Compound	Case	Theory	Remark	Transition level above valence band of 4H-SiC (+1/0) [eV]
O vacancy near the interface of SiO₂ on the ±c polar faces of 4H-SiC	0.9 Å into the amorphous SiO2 from interface 1, the Si face, (0001), of 4H-SiC against SiO2	HSE06	one site in one model; one charge is only metastable; this method missed its lab check	-0.25